[SevenNet-0 (machine-learned potential)] SrCuTeO6 [P312], neutral O self-interstitial, supercell size: 27 atoms, reference: pure elements: defect formation energy = 0.81 eV
[hybrid DFT (HSE06)] ordered Ga0.75Al0.25P0.375As0.625 [Pm], neutral As vacancy (site 1 of 5), supercell size: 32 atoms, reference: pure elements (remark: doubtful: it includes the strain energy of another functional's geometry): defect formation energy = 3.59 eV
[DFT (LDA)] CaCu2Al(10-10) [P6_3/mmc], 3.6-Å-thick slab: work function φ = 2.74 eV
[DFT (r2SCAN)] Pd4Cu3Ga2 [P-3m1], (10-10) surface, 3.6 Å film (remark: doubtful): near-Fermi-level density of states (DOS, window half-width ≈ 0.2 eV) = 0.269 states/eV per atom
[DFT (r2SCAN)] CaMgPt2Al(100) [I-4m2], 12.3-Å-thick slab: calculated energy band gap = 0.00 eV
[hybrid DFT (HSE06)] AuPS2, neutral S-on-P antisite in a sheet, 32-atom cell (remark: doubtful): conduction band minimum below the vacuum level = 5.28 eV
[DFT-PBEsol] Pb2Ca2SbBiS [I4mm]: volume = 31.1 Å^3/atom
[hybrid DFT (HSE06)] Sr2In3GaO8 [R-3m]: θ_D from elastic constants = 336.9 K